First-principles data

At the r2SCAN with the RPA's correction level, a neutral O vacancy in Ba2HfO4 in I4/mmm shows a vacancy formation energy for the most electronegative species with RPA correction of 6.92 eV.
At the r2SCAN+rVV10 level, an Ag<sub>i</sub> center in cubic magnesium cadmium telluride MgCd<sub>3</sub>Te<sub>4</sub> in P-43m shows a binding energy (BE) of one additional Ag atom of -1.86 eV, a change in cell volume induced by one extra silver atom of 18.0 Å3 and a change in total cell magnetisation on addition of one silver atom of 0.00 μB.
According to r2SCAN+U, monoclinic sodium manganese oxide Na<sub>2</sub>MnO<sub>3</sub> in C2/m has a theoretical density of 4.00 g/cm3 and an E<sub>compound</sub> − E<sub>competing</sub> phases of -68 meV/atom.
According to PBE0, Ag7MgAu8F32 in I422 has a magnetization M of 0.02 Bohr magnetons per atom.
According to r²SCAN, orthorhombic magnesium ruthenium boride Mg<sub>2</sub>Ru<sub>5</sub>B<sub>4</sub> in Pbam has a formation enthalpy of -0.39 eV per atom.
At the band alignment in G0W0 (on r2SCAN's bands) level, the (010) triclinic H<sub>18</sub>N<sub>6</sub>S<sub>7</sub>Sb<sub>4</sub>Zn surface in P-1 shows an E<sub>vac</sub> − E<sub>VBM</sub> at the G0W0 level of 6.34 eV and an E<sub>vac</sub> − E<sub>CBM</sub> (G0W0, most stable face) of 3.41 eV.
At the r²SCAN level, hexagonal Co<sub>7</sub>Pt intermetallic in P-6m2 shows an elastic shear modulus of 88 GPa and an E of 234 GPa.
According to r2SCAN+rVV10, Co2TaSe2 in Pnma (remark: the magnetic order is undecided) has a magnetization M of 0.00 Bohr magnetons per atom.
According to r²SCAN, hexagonal WRu<sub>3</sub> intermetallic in P6<sub>3</sub>/mmc has an elastic shear modulus of 173 GPa and an E of 443 GPa.
According to r²SCAN, the (0001) rhombohedral zirconium lead carbide Zr<sub>5</sub>Pb<sub>2</sub>C<sub>3</sub> surface in R-3m has a surface formation energy of 1.57 J/m².
At the r2SCAN+rVV10 level, monoclinic zirconium sulfide ZrS<sub>3</sub> in P2<sub>1</sub>/m shows an elastic shear modulus of 26 GPa and an E of 65 GPa.
At the an optimally tuned hybrid (PBE-based) level, wurtzite AlN shows a calculated difference between the minimum direct gap and the fundamental gap with the optimally tuned hybrid functional of 0.00 eV, a SR exact-exchange weight from optimal tuning of 30.1 % and a spatial spread of the Wannier orbital on which the hybrid functional is tuned of 1.29 Å².
According to r2SCAN+rVV10, K3SbS4 in Cmc21 has an elastic shear modulus of 5 GPa and an E of 15 GPa.
At the r²SCAN level, cubic spinel CdIn<sub>2</sub>O<sub>4</sub> shows a calculated bandgap of 1.57 eV.
According to r²SCAN, a neutral Ga vacancy in defect chalcopyrite CdGa2Se4 in I-4 has a M<sub>tot</sub>(with vacancy) − M<sub>tot</sub>(pristine) of 1 μB.
According to r²SCAN, the (001) surface of Ca2Pt7AlAs3 in I-4m2 has a surface formation energy of 1.06 J/m².
According to r2SCAN+rVV10, Pb2BrClF2 in P4mm has a B<sub>0</sub> of 52 GPa.
Measurements on BiLiMg (F-43m) find a band gap of 0.4 eV (antifluorite type). According to HSE, half-Heusler BiLiMg in F-43m has a calculated min. direct gap of 1.07 eV and a calculated electronic band gap E<sub>g</sub> with SOC included of 0.43 eV.
According to r²SCAN, monoclinic calcium protactinium phosphide Ca<sub>2</sub>PaP<sub>3</sub> in C2/m has a theoretical density of 4.62 g/cm3, an E<sub>compound</sub> − E<sub>competing</sub> phases of -141 meV/atom and a cohesive energy of 4.93 eV per atom.
At the HSE level, tetragonal indium bismuth telluride In<sub>4</sub>BiTe<sub>2</sub> in I4<sub>1</sub>/amd shows a calculated bandgap of 0.00 eV.
According to revTPSS, the Cᵢ defect in HoNi₂Al₅ in Immm (remark: 4f moments left out) has a binding energy (BE) of one additional C atom of -1.43 eV, a change in cell volume induced by one extra carbon atom of 13.9 Å3 and a change in total cell magnetisation on addition of one carbon atom of 0.00 μB.
At the r2SCAN+rVV10 level, the (20-1) monoclinic hafnium molybdenum antimonide HfMoSb<sub>4</sub> surface in Cm shows a surface formation energy of 0.86 J/m².
At the r2SCAN+rVV10 level, monoclinic KP<sub>2</sub>SbSe<sub>6</sub> in P2<sub>1</sub> shows a formation enthalpy of -0.44 eV per atom.
At the r²SCAN level, SrBi2O6 in P-31m shows a B<sub>0</sub> of 81 GPa.